Computed values

When trigonal Hg$_2$ZnSe$_3$ (P3m1) (at 4 GPa) is calculated with HSEsol, the calculated band gap is 0.4 eV.

We ran r2SCAN on cubic rubidium hexafluorotantalate (RbTaF$_6$) (Fm$\bar{3}$m) (uniaxial [001] strain of +2%) (remark: without LO-TO splitting) and found that its top optical phonon is 690 cm⁻¹.

We ran r2SCAN+D3(BJ) on orthorhombic sulfuryl chloride (SO$_2$Cl$_2$) (Fdd2) (at 2 GPa) and found that its change in volume is -12.29 %.

When orthorhombic ordered Ga$_{0.6}$Al$_{0.4}$As$_{0.2}$Sb$_{0.8}$ (Imm2) (uniaxial [010] strain of -1.5%) is calculated with PBEsol, the calculated smallest direct gap is 0.236 eV.

When tetragonal FePdCu$_2$ (P4mm) (uniaxial [100] strain of +1%) is calculated with EAM (force field), the lowest optical phonon at the zone centre (negative if imaginary) is 119.7 cm⁻¹.

We ran G0W0+BSE on Ca2BiSbO6 (R3) and found that its binding energy of the lowest direct exciton is 0.485 eV, its energy of the lowest bright exciton is 3.578 eV and its refractive index at 589 nm with excitons is 2.240.

When Mg2PN3 (Cmc21) (+1% biaxial strain in the (100) plane) is calculated with HSE06, the calculated smallest direct gap is 5.812 eV.

When monoclinic ordered Sr$_2$Cd$_{0.5}$Hg$_{0.5}$PAs (Pm) is calculated with MN12-L, the hole mass (harmonic mean over directions) is 0.141 m_e.

When tetragonal Cs$_2$SiCl$_5$Br (I4mm) (in the Cs$_2$GeCl$_5$Br lattice) is calculated with PBEsol (remark: without LO-TO splitting), the top optical phonon is 409 cm⁻¹.

When InGa3P3As (R3m) is calculated with PBEsol (remark: without LO-TO splitting), the top optical phonon is 362 cm⁻¹.

We ran vdW-DF-C09 on Sc2AlN3 (I4/mmm) (+0.75% uniaxial strain along [001]) and found that its calculated smallest direct gap is 0.322 eV.

We ran LDA on tetragonal Ta$_2$Ge (I4/mcm) and found that its volume is 16 Å³ per atom.